According to r2SCAN, Zr replacing Bi in Ba₂LuBiO₆ (R-3, rhombohedral) (1 in 4) has a lattice parameter along the a axis of 6.040 Å, a cell length c of 14.72 Å, a doped-site bond distance d_avg, averaged over the 6 nearest neighbours of 2.096 Å and an atomic volume change ΔΩ/Ω0 of -0.461 %. According to PBEsol, nickel molybdate(110) (Cmcm, orthorhombic) (4.7 Å film) has a CBM depth below vacuum of 6.25 eV.